First-principles data

The (11-20) surface of RbDyO2 (R-3m) (3.5 Å film) was studied in r²SCAN, where its magnetization M equals 1.25 μB per atom. InNi2Pu2 (P4/mbm, #127) was studied in PBEsol+SOC (remark: not the ground state), where its magnetization M equals 1.83 μB per atom. Ni3FeB2 (Fmm2, #42) was studied in LDA, where its magnetization M equals 0.35 μB per atom. the Zn3Ni4Mn2(001) surface (C2/m, #12) (22.1 Å thick) was studied in HISS, where its magnetization M equals 1.09 μB per atom.